Calculated properties

When one bromine atom captured by a single vacancy in cubic tantalum (space group Im3̄m, No. 229) (Br adjacent to 11 Ta) is calculated with r2SCAN, the minimum Br-Ta distance is 2.65 Å and the off-centre distance of bromine from the closest ideal tantalum site (vacated) is 0.39 Å.